DFT results

a-HfO2 (6.7 OH/nm²), surface O atom (bonded to 3 Hf, and to Hf of the adsorbate; 2.7 Å below the adsorbate-free surface's top heavy atom) beside the adsorbed product of the step O-Hf(NEtMe)3* + H2O → O-Hf(NEtMe)2(OH)* + HNEtMe (earlier: Hf(NEtMe)4 binds at O-H and loses NEtMe as HNEtMe), areal coverage of 0.84 per square nanometer by r²SCAN+rVV10 (remark: one small patch, and a learned potential made the glass; the product may have lower forms) → minimum O–Hf bond length 2.03 Å, O-Hf bond length (max) 2.21 Å, O–Hf bond length to the adsorbate 2.25 Å